DFT results

I atom transfer from adsorbed SiClI to the Si-terminated Mo<sub>5</sub>Si<sub>3</sub>(110) surface, leaving SiCl* by rev-vdW-DF2 -> stretched Si-I bond length in the TS geometry (bond breaking) 2.76 Å, TS imaginary mode frequency with a frozen slab (absolute value) 44 cm-1, q<sub>ads</sub>(TS), net Bader charge -0.31 e, ZPE difference between transition state and initial state -0.01 eV